Simulation summary

The etch step (*Si)(*SiH)SiF2 + HF(g) + H2O(g) → (*Si)SiF3 + *SiH2 + H2O(g) (HF breaking the Si-Si chain bond, with H2O as the proton's relay; once the site has reacted with 1 HF) on Si(110) surface with each topmost Si atom bonded to one H atom (cell area 1.25 nm²) was studied in transition-state theory on rev-vdW-DF2//r2SCAN+rVV10 (remark: r2SCAN+rVV10 missed its lab check on barriers; a lower path may exist), where its log10 of the rate constant of crossing the barrier in s⁻¹ (from the adsorbed state, 25 °C) equals -8.5, its log10 of the rate constant of crossing the barrier in s⁻¹ (from the adsorbed state, 250 °C) equals -0.2 and its log10 of the rate constant of crossing the barrier in s⁻¹ (from the adsorbed state, 600 °C) equals 4.1.